- (0001) face of beta-Si₃N₄ bearing 6.0 NH₂ and 6.0 NH species per square nanometre, N atom (in C2H7GaN; bonded to 2 H and Ga; accepting 2 H bonds from N, donating an H bond to N) of the adsorbed product of the step N-GaEt2* + NH3 → N-GaEt(NH2)* + C2H6 (earlier: GaEt3 binds at N-H and loses Et as C2H6), surface coverage 0.67 nm⁻²: r2SCAN on r2SCAN+rVV10 geometries (remark: the product may have lower forms) ground-state QTAIM charge of N -1.43 e, Q_Bader of N (final state, incl. core-hole charge) -1.31 e, ΔN_Bader of the adsorbate (core-hole state minus ground state, overestimates charge transfer) 0.25